Computed values

Within HSE06, CaAgVO4 in Cmcm is found to have a calculated smallest valence-to-conduction band separation at the same k-point of 3.88 eV.